Simulation summary

2×1-reconstructed Si(100) slab with both atoms of every dimer singly F-terminated, C atom (in C5H5N; bonded to H and 2 C; one of 3 alike) of reacted pyridine (inserted into a surface Si-Si bond), areal coverage of 0.85 per square nanometer
functional: r2SCAN+rVV10
remark: other products may be lower
r(C-H): 1.08 Å
shortest C-C bond distance: 1.34 Å
d$_{max}$(C–C): 1.44 Å
vertical distance above the highest heavy atom of the adsorbate-free surface: 2.1 Å

amorphous SiO$_2$ after drying, with 1.4 free OH/nm² and exposed, strained Si centers, C atom (bonded to 2 H, O and C) of intact adsorbed BuOH, areal coverage of 0.69 per square nanometer
functional: r2SCAN+rVV10
remark: one small patch, and a learned potential made the glass; the surface is metastable, as it has a lower form
r(C-H): 1.09 Å
r(C-O): 1.49 Å
bond distance R(C–C): 1.51 Å
vertical distance above the highest heavy atom of the adsorbate-free surface: 0.9 Å

bare α-Al2O3(0001), C atom (bonded to H and 2 C) of intact adsorbed pyrrole, coverage 0.73 per nm²
functional: r2SCAN+rVV10
r(C-H): 1.08 Å
shortest C-C bond distance: 1.37 Å
d$_{max}$(C–C): 1.44 Å
vertical distance above the highest heavy atom of the adsorbate-free surface: 2.8 Å

bare (110)-oriented molybdenum surface, C atom (in C5H5Ru; bonded to H, 2 C and Ru; one of 5 alike) of the adsorbed product of the step RuCp2 → Ru(C5H5)* + C5H5*, areal coverage of 0.89 per square nanometer
functional: r2SCAN+rVV10
remark: the product may have lower forms
r(C-H): 1.08 Å
shortest C-C bond distance: 1.42 Å
d$_{max}$(C–C): 1.43 Å
r(C-Ru): 2.30 Å
vertical distance above the highest heavy atom of the adsorbate-free surface: 3.8 Å